Mn3TiO8 in P63mc by r2SCAN+U -> electron DOS mass mde 3.2 m0, NC (300 K) 1.4e+20 cm^-3, gap to the next-higher conduction band in the same spin channel 0.01 eV, exchange splitting between the conduction band minima of the two spin channels 0.36 eV, effective mass (holes) 3.0 m0, density-of-states mass md* for holes 4.1 m0
Sc₂MnSi₂ in P4/mbm by r2SCAN meta-GGA -> 3d-projected local density of states at the Fermi level per eV per scandium atom 0.58, 3d-projected local density of states at the Fermi level per eV per manganese atom 0.37, 3p-projected local density of states at the Fermi level per eV per silicon atom 0.15
YV₂B₆ in P6/mmm by r2SCAN meta-GGA (remark: metallic, and in good metals electrons carry most of the heat) -> bulk-to-shear modulus ratio 1.07, longitudinal sound velocity 9.55 km/s, S-wave velocity VS 6.16 km/s, average sound velocity 6.76 km/s, characteristic Debye temperature Θ 956 K, κ_min 2.7 W m⁻¹ K⁻¹
CrAu₆Zn in P4/mmm by r2SCAN meta-GGA -> closest Au–Au contact distance 2.87 angstrom, closest Au–Zn contact distance 2.87 angstrom, closest Cr–Au contact distance 2.87 angstrom
Ba₈Ni₂Au in C2/m by r2SCAN meta-GGA -> elastic constant C44 8.6 GPa, elastic constant C55 4.8 GPa, elastic constant C66 8.9 GPa, elastic constant C15 -3.6 GPa, elastic constant C25 1.3 GPa, elastic constant C35 -0.4 GPa
BaZnSnF₆ in P3 by r2SCAN shifted to the HSE06 gap -> refractive index in the long-wavelength limit 1.68, high-frequency dielectric constant 2.82, refractive index at 589 nm 1.71, static electronic birefringence 0.049, birefringence Δn at 589 nm 0.056, reciprocal dispersive power 38
LiAc2NpS6 in P21/c by r2SCAN meta-GGA -> formation energy relative to the convex hull 66 meV/atom, energy of cohesion 5.12 eV atom⁻¹, volumetric mass density 5.98 g/cm³, DFT+SOC formation energy -2.056 eV atom⁻¹
Zn₇Ga in I4/mmm by r2SCAN meta-GGA -> Zn 3d orbital occupancy per atom 10, EF-referenced center of mass of the occupied Zn 3d partial DOS -7.89 eV, Ga 4s orbital occupancy per atom 1.7, EF-referenced center of mass of the occupied Ga 4s partial DOS -6.59 eV, Ga 4p orbital occupancy per atom 3.4, EF-referenced center of mass of the occupied Ga 4p partial DOS -4.06 eV